Calculated properties

1. the reaction Hf(cyclo[C(CH2)CHCHCHCH])(CH3O)(MeCp)(CH3)* → Hf(CH3O)(MeCp)(CH3)* + cyclo[C(CH2)CHCHCHCH]* on Si-terminated HfSi(210) (axes b < c < a): r2SCAN+rVV10//rev-vdW-DF2 (remark: this method puts whole depositions too far uphill; an adsorbate's ring lies on the surface, and has nearly left its metal) reaction energy (each species adsorbed separately) -0.93 eV
2. 4H-SiC (P6_3mc, no. 186), Si-Ti pair (SiC–TiSi), 4H polytype, charge +1, spin 1/2, on the quasi-cubic site of C and the quasi-cubic site of Si, about C3v symmetry, nucleus: Si with 4 C at 1.88 to 2.00 Å, 6.66 Å from the atom with the most spin: DD-PBE0 on HSE06 geometries net spin on the atom (in its Voronoi cell) 0.013 electrons
3. a-In–Ga–Zn–O with cation ratio In:Ga:Zn = 1:1:2, O atom (bonded to 2 Ga and 1 Zn; 3.16 Å from the defect) at an O vacancy (charge 0; the missing O was bonded to 2 Ga and 1 Zn; nearest metals Zn at 1.5 Å, Ga at 1.8 Å, Ga at 2.1 Å, Zn at 3.1 Å and Zn at 3.3 Å): r2SCAN (remark: not checked against measurements; a learned potential made the glass; includes a lasting rearrangement of the glass; with the core hole its sign may differ) initial-state O 1s binding-energy shift (relative to its element's mean in the defect-free film) 0.04 eV, initial-state O 1s binding-energy shift (relative to the same atom without the defect) -0.18 eV
4. zinc-blende GaAs, S-vacancy pair (SAs–VGa), charge 0, spin 1, about Cs symmetry, nucleus: Ga with 4 As at 2.44 to 2.47 Å, 2.44 Å from the atom with the most spin, mean of 2 alike: r2SCAN on HSE06 geometries (remark: the ground state is unsure) net spin on the atom (in its Voronoi cell) 0.010 electrons
5. Mo (Im-3m), ordered alloy with Ir on 1 of 16 Mo sites, neutral Mo15Ir cell of symmetry Pm-3m, in tension along [100], other stresses relaxed: RPBE true tensile stress (at 12.5% tensile strain) 21.2 GPa, true tensile stress (at 15% tensile strain) 18.8 GPa
6. a-In–Ga–Zn–O with cation ratio In:Ga:Zn = 2:3:1, Ga atom (bonded to 4 O; 3.74 Å from the defect) at interstitial H (charge -1; as H on metal; nearest metals Ga at 1.5 Å, Ga at 2.4 Å, Ga at 2.8 Å, Ga at 3.1 Å and Ga at 3.3 Å): HSE06 on r2SCAN geometries (remark: such values missed their lab check; a learned potential made the glass; usually not the lowest form at this charge; includes a lasting rearrangement of the glass; the sign means little, as η is near 1) quadrupole coupling C_Q of ⁷¹Ga 13.4 MHz
7. step Al(CH3)2Cl* → Al(CH3)2* + Cl* on Cp-precovered Al3Sc(111) (Al/Sc termination, 3.0 Cp nm⁻²), slab area 2.03 × 10⁻¹⁴ cm² per cell: harmonic transition-state theory on RPBE//rev-vdW-DF2 (remark: the surface itself rearranges; the saddle has no imaginary mode on a rigid slab; may include a further rebuilding of the surface; may be too fast, as any rise to the separated fragments isn't counted; the reactant is unbound in this method, so this means little) log10 of the forward rate constant in s⁻¹ (200 °C) 7.8, log10 of the forward rate constant in s⁻¹ (300 °C) 8.6, log10 of the forward rate constant in s⁻¹ (400 °C) 9.1
8. α-cristobalite SiO2(101) with 4.9 single silanols per nm², reaction O-H* + O-Ta(NMe2)4* → (O)2Ta(NMe2)3* + HNMe2 (later ligand exchange; following O-H* + Ta(NMe2)5 → O-Ta(NMe2)4* + HNMe2; the grafted Ta is bonded to one O of the surface), 1.63 nm² cell: RPBE//r2SCAN+rVV10 (remark: not checked against measurements) reaction energy (to the separated products) -0.97 eV, reaction energy (to the separated products, at the best site found) -0.99 eV, reaction energy (to the adsorbed products, before desorption) -0.64 eV, desorption energy of the gaseous product -0.33 eV
9. trigonal Ta2C (tantalum carbide) (P-3m1, no. 164), B diffusing interstitially: PBEsol on rescaled r2SCAN geometries (remark: not checked against measurements; a lower path may have been missed) migration barrier for diffusion within the (001) plane (without zero-point energy) 3.91 eV, migration barrier for diffusion within the (001) plane (with zero-point energy from r2SCAN) 3.87 eV
10. hexagonal HfB2 (hafnium boride) (P6/mmm, no. 191), Rh diffusing interstitially: RPBE on r2SCAN geometries (remark: not checked against measurements; may not be converged with the cell's size) solution energy at the highest saddle (against bulk Rh) 10.86 eV
11. O interstitial in an amorphous In-Ga mixed oxide (In:Ga = 3:1 by moles of metal), at a site where it rests at charge 0 as a peroxide ion, with O bonded to In at 2.16 Å, In at 2.25 Å, In at 2.45 Å, and O bonded to Ga at 2.01 Å, In at 2.10 Å: HSE06 (remark: a learned potential made the glass; not checked against measurements, and a related check on crystals missed; the RPA puts such levels lower in energy; one site in one model) transition level below conduction band (0/-2) 0.58 eV
12. InAlP2 (P-4m2) with Ge on 1.56% of the P sites (3.4×10²⁰ cm⁻³), ordered alloy, periodic array of neutral dopants, at the undoped r2SCAN lattice, no spin-orbit coupling: TASK on r2SCAN geometries (remark: not checked against measurements) share of the conduction band edge on Ge 0.4 %, spin splitting of the conduction band edge (minority minus majority) 0.006 eV
13. Si-substituted Pca2₁ Hf0.75Zr0.25O2, 3.12% of cation sites, fully relaxed at zero stress, one Hf23Zr8SiO64 special quasirandom structure, uniform switching path that exchanges the polar and spacer layers: r2SCAN (remark: not checked against measurements) energy of the reversed state relative to the start, with the dopants left in place -1.0 meV per formula unit, spontaneous polarization (half the charge switched along c) 46.3 μC/cm²
14. monoclinic ZrO2 (P2_1/c, no. 14), Y-Y pair (YZr–YZr), charge -1, spin 1/2, about C1 symmetry, nucleus: O with 2 Zr at 2.00 to 2.14 Å and 1 Y at 2.18 Å, 2.87 Å from the atom with the most spin: r2SCAN on HSE06 geometries (remark: this charge is never the stable one; in a test radical the isotropic part was over 25% off the all-electron value) isotropic ¹⁷O hyperfine coupling a -9.75 MHz, axial ¹⁷O hyperfine coupling b (A∥ = a + 2b) -8.35 MHz
15. monoclinic HfO2 (P21/c), vacancy of O next to interstitial H, on the O site with 3 Hf neighbours at a mean 2.08 Å, net spin 0 μB at charge +1 and 1 μB at charge 0: HSE06 + one-dimensional multiphonon theory (remark: one charge is never the lowest (negative U); from an extrapolated curve; other routes probably dominate; such values missed their lab check badly, and real capture can be far faster) direct multiphonon capture cross-section at 450 K (electron capture at charge +1) 7.1e-15 cm²
16. atomic Si adsorbed on Si-terminated Mo3Si(110) precovered with 4.4 Cl per nm², slab area 1.35 × 10⁻¹⁴ cm² per cell: rev-vdW-DF2 shortest bond from adsorbate Si to surface Si 2.39 Å, shortest bond from adsorbate Si to surface Mo 2.51 Å
17. NiSi (Pnma), Rh on Ni's site: optB86b-vdW on r2SCAN geometries (remark: not checked against measurements) solution energy (against bulk Rh and bulk Ni) -0.55 eV
18. Al occupying Co sites at the coincidence-lattice interface of B20-structured CoSi(001) against N-terminated TiN(111), substitutional at the most loosely packed Co site, 1.15 nm² per solute, 6:15 supercell matching, rotation 0°, in-plane strain in TiN of 1.5% and -2.4%: r2SCAN (remark: not checked against measurements; an idealized interface, with no sites tried inside the TiN; r2SCAN probably overstates its magnetism; may not be fully relaxed; the host has moments that may be an artifact; the interface was relaxed in a higher electronic state) segregation energy from a substitutional site in bulk CoSi (negative if bound) -2.10 eV
19. tetragonal HfSiO4 (I4_1/amd, no. 141), Al-vacancy pair (AlSi–VO), Cs-symmetric defect, net charge 0: PBEsol at r2SCAN's lattice mean distance from Al to 3 O neighbours (for the defect's Al) 1.728 Å
20. the gas-phase ligand exchange MoF5 + SiH(CH3)3 → MoHF4 + SiF(CH3)3: CCSD(T)//ωB97X-D3(BJ) (remark: not checked against measurements) reaction enthalpy at 298 K -72.0 kJ/mol
21. third intermediate in the aqueous cleavage of the Si-O bond of Si(OSiH3)3-OSiH3 (a cluster model of SiO2) by two HF, 3 further explicit waters, etchant at 1 mol/L, its parts already together, associative path; at this point: adduct: B3LYP-D4/C-PCM Si-O distance (bond to the leaving group) 2.015 Å, Si-F distance (new bond) 1.691 Å, angle between the new bond and the bond to the leaving group 178 degrees
22. Ge–Ge bond-breaking reaction between water and Ge(GeH3)2(OH)-GeH3 (a cluster representing germanium) under aqueous conditions with H3PO4 as the assisting species, with 3 extra water molecules treated explicitly, 1 mol L⁻¹ etchant, direct pathway involving no adduct: LC-ωPBE-D3(BJ)/SMD//B3LYP-D4 (remark: this method missed its lab check; ωB97M-V's barriers for Ge and SiGe are far above those from measured etch rates) Gibbs energy barrier at 25 °C (largest rise from the reactants or any minimum reached first) 155.4 kJ/mol, log10 of the Eyring rate per bond in s⁻¹ (25 °C, 1 mol/L of etchant) -14.4
23. a-Si3N4 surface at coverages of 4.3 nm⁻² for NH2 and 4.3 nm⁻² for NH, etch step (*N)SiF3 + HF(g) + H2O(g) → *NH + H2O(g) + SiF4(g) (HF breaking the last Si-N back bond, with H2O as the proton's relay; once the site has reacted with 2 HF), initial d(Si-F) = 1.58, 1.58, 1.58 Å and d(Si-N) = 1.67 Å at the reacting Si, 1.67 Å bond broken, cell area 1.16 nm²: rev-vdW-DF2//r2SCAN+rVV10 (remark: not checked against measurements; its edge-sharing tetrahedra may be unusually reactive; one patch of a glass that a learned potential made; one site of one small amorphous model; the surface is metastable, as it has a lower form) reaction energy (from the separated reactants to the separated products) -0.11 eV, reaction energy (from the separated reactants to the adsorbed products, before desorption) -0.87 eV, desorption energy of both gaseous products 0.76 eV
24. a-In–Ga–Zn–O with cation ratio In:Ga:Zn = 5:1:6, O atom (bonded to 1 In and 2 Zn; to 2 In and 2 Zn without the defect; 3.49 Å from the defect) at an O vacancy with one H 3.2 Å away (charge -1; as H on metal; the missing O was bonded to 1 In, 1 Ga and 1 Zn; the metals nearest to the vacant site are In at 1.7 Å, In at 2.0 Å, In at 2.3 Å, Zn at 2.3 Å and Zn at 3.7 Å): LAK on r2SCAN geometries (remark: such values missed their lab check; a learned potential made the glass; the structure isn't a minimum in HSE06; metals trap two of the electrons, and in HSE06 such forms are almost never as stable as charge +1) quadrupole coupling C_Q of ¹⁷O 2.73 MHz
25. RuO2(110) surface without adsorbates, recoil ejection of O from the surface, T = 0 K, cell area A = 1.18 nm², outward recoil ⊥ surface, outermost O bound to 2 substrate Ru atoms: r2SCAN molecular dynamics (remark: not checked against measurements; r2SCAN probably overstates the slab's magnetism; from the kinematics of one elastic head-on hit from behind, so not a sputtering threshold) minimum He ion energy to give the threshold recoil 9.16 eV, minimum Ne ion energy to give the threshold recoil 5.94 eV, minimum Ar ion energy to give the threshold recoil 7.18 eV, minimum Kr ion energy to give the threshold recoil 10.9 eV, minimum Xe ion energy to give the threshold recoil 15.1 eV, minimum electron energy to give the threshold recoil 41.1 keV
26. gas-phase abstraction Rh(EtCp)(chd) + OH → Rh(cyclo[C(CHCH3)CHCHCHCH])(chd) + H2O, chd: 1,3-cyclohexadiene: transition-state theory with Eckart tunneling on ωB97M-V//ωB97X-D3(BJ) (remark: not checked against measurements; a lower saddle may exist; overstated, as the saddle lies below the reactants) log10 of the reaction probability per collision (100 °C, high-pressure limit) -3.2, log10 of the reaction probability per collision (200 °C, high-pressure limit) -3.3, log10 of the reaction probability per collision (300 °C, high-pressure limit) -3.4, log10 of the reaction probability per collision (400 °C, high-pressure limit) -3.4
27. amorphous oxide of In and Ga in the atomic ratio 1:2, Ga atom (neighbours O at 1.82, 1.86, 1.88 and 1.88 Å; nearest metal Ga at 2.98 Å), defect-free quenched configuration #5: LAK ΔSCF on r2SCAN geometries (remark: not checked against measurements; a learned potential made the glass) core-level Ga 2p binding-energy shift (relative to its element's mean in the defect-free film) -0.09 eV
28. reaction Al(CH3)2Cl* → Al(CH3)Cl* + CH3* on Al-terminated RuAl(100) precovered with 1.9 PF3 per nm², slab area 1.07 × 10⁻¹⁴ cm² per cell: optB88-vdW//rev-vdW-DF2 (remark: the same calculation in rev-vdW-DF2 missed its lab check on clean surfaces' barriers; the surface itself rearranges) energy of the transition state relative to the gas-phase reactant -1.33 eV, energy of the transition state less that on the clean surface, both relative to the gas -0.34 eV
29. the aqueous cleavage of the Ga-O bond of Ga(OH)2(H2O)-OSi(OH)3 (a cluster model of a silicate of Ga) by H3PO4, 3 further explicit waters, etchant at 1 mol/L, a path on which the metal first binds the new group: ωB97M-V/SMD//B3LYP-D4 (remark: this method missed its lab check; the change with temperature is unreliable; the metal has fewer neighbors than in many solids, so may react far more easily than its film; the metal may hold too few waters; ωB97M-V's barriers on metals are below measured ones; forms with a further bridge, which can be much lower, were left out) Gibbs energy barrier at 80 °C (largest rise from the reactants or any minimum reached first) 31.2 kJ/mol, log10 of the Eyring rate per bond in s⁻¹ (80 °C, 1 mol/L of etchant) 8.3, Gibbs energy barrier at 160 °C (largest rise from the reactants or any minimum reached first) 34.7 kJ/mol, log10 of the Eyring rate per bond in s⁻¹ (160 °C, 1 mol/L of etchant) 8.8
30. amorphous In-Ga-Zn oxide (In:Ga:Zn = 2:1:1), O atom (neighbours Ga at 1.80 Å (which has 4 O), In at 2.05 Å (6 O), In at 2.16 Å (6 O); 2.2 Å from the defect) at an O vacancy (charge +2; the missing O was bonded to 1 In and 2 Ga; nearest metals Ga at 2.3 Å, In at 2.5 Å, Ga at 2.6 Å, In at 3.1 Å and In at 3.6 Å): r2SCAN with a full core hole (remark: such values missed their lab check; a learned potential made the glass) shift of the onset of the O K-edge absorption (relative to the same atom without the defect) 0.08 eV, shift of the centroid of the O K-edge absorption (relative to the same atom without the defect) 0.19 eV
31. F⁻-induced Si-N bond rupture with NH4⁺ present in the Si(CH3)(NH2)2-NHSiH3 cluster model of SiCN in aqueous media, extra explicit H2O: 3, etchant: 1 mol/L, preassociated, mechanism: associative, path: alternative to lowest found: ωB97M-V/SMD//B3LYP-D4 (remark: this method missed its lab check; ωB97M-V's Si-N barriers are far below those from measured etch rates) Gibbs energy barrier at 25 °C (largest rise from the reactants or any minimum reached first) 81.5 kJ/mol
32. cubic CaF2 (calcium fluoride) (Fm-3m, no. 225), O-F pair (O_F–F_i), charge -1, C3v symmetry, atom: the defect's O, with 1 F and 4 Ca as neighbours: r2SCAN on-site force constant (stiffest axis, with all other atoms held) 10.4 eV/Å², on-site force constant (middle axis, with all other atoms held) 5.34 eV/Å², on-site force constant (softest axis, with all other atoms held) 5.29 eV/Å²